First-principles data

zinc blende InP, N-on-P substitution neighboring an O-on-P substitution (N$_\text{P}$–O$_\text{P}$), Q = 0, S = 1/2, point group ~Cs
functional: DFT-HSE06
combined contribution of all indium atoms to the net spin magnetisation: 0.51 electrons
combined contribution of all nitrogen atoms to the net spin magnetisation: 0.10 electrons
combined contribution of all oxygen atoms to the net spin magnetisation: 0.08 electrons
combined contribution of all phosphorus atoms to the net spin magnetisation: 0.32 electrons

Si-I, In at a substitutional site neighboring Pt at a substitutional site (In$_\text{Si}$–Pt$_\text{Si}$), Q = 0, S = 1/2, point group ~Cs
functional: DFT-HSE06
combined contribution of all indium atoms to the net spin magnetisation: 0.01 electrons
combined contribution of all platinum atoms to the net spin magnetisation: 0.19 electrons
combined contribution of all silicon atoms to the net spin magnetisation: 0.80 electrons

bixbyite In$_{2}$O$_{3}$ (space group Ia-3), Tc-on-In substitution (Tc$_\text{In}$), defect charge +3, S = 1/2, In position (6 × O, d$_{avg}$ = 2.19 Å), ~C2 point symmetry
functional: DFT-HSE06
combined contribution of all indium atoms to the net spin magnetisation: 0.03 electrons
combined contribution of all oxygen atoms to the net spin magnetisation: 0.20 electrons
combined contribution of all technetium atoms to the net spin magnetisation: 0.78 electrons